When ordered Sn0.1Si0.4Ge0.5 in Cm (-1% uniaxial strain along [001]) is calculated with GFN1-xTB (tight binding), the total energy per atom referenced to zero strain is 0.834 meV/atom and the axial stress under uniaxial loading (tensile positive) is -1.117 GPa. When Au3In4Sn2 intermetallic in P-3m1 (P-3m1 order with 67% unlike pairs) is calculated with DFT-r2SCAN, the enthalpy of formation is -0.23 eV/atom. When cubic double perovskite Ba2AgO6I (at 12 GPa) is calculated with DFT-PBEsol, the volume is 13.6 Å^3/atom. When AlGa3P4 in P-43m is calculated with DFT-PBEsol, the lowest zone-center optical phonon frequency (negative if imaginary) is 96.39 cm-1.